CaF$_9$Fe$_3$ in P2$_1$/m / r2SCAN+U / stiffness coefficient c$_{11}$: 107 GPa / stiffness coefficient c$_{12}$: 38.1 GPa / stiffness coefficient c$_{13}$: 65.2 GPa / stiffness coefficient c$_{22}$: 146 GPa / stiffness coefficient c$_{23}$: 32.4 GPa / stiffness coefficient c$_{33}$: 112 GPa